First-principles data

Crystal & Symmetry & Case & Method & V/N [A^3/atom] \\
\hline
VCuCl2F & C2/m & at 1.5 GPa & BLYP & 19 \\
CuIn5Se8 & F-43m & - & LDA & 24 \\